Simulation summary

Ca₂PdSe (R3̄m, No. 166) | DFT-PBEsol | ΔHf -1.15 eV/atom
K₂TiH₆ (P6̄2m, No. 189), cell parameters taken from K₂HfH₆ | DFT-HSE06 | calculated minimum direct band gap 4.010 eV
Ti₂MoNbRu₄ (P4/mmm, No. 123) | DFT-PBEsol | bulk elastic modulus 252 GPa
Be₂SnZn₂S₅ (Imm2, No. 44) | PET-OMat-S+D3(BJ) (machine-learned potential) (remark: without LO-TO splitting) | top zone-centre optical mode 603 cm⁻¹